Simulation summary

Q: What does CHGNet 0.3.0+D3(BJ) (machine-learned potential) give for C18H8B2N4O4 (P-1) (at 2 GPa) (remark: without LO-TO splitting)?
A: The highest zone-center phonon frequency is 3214 cm-1.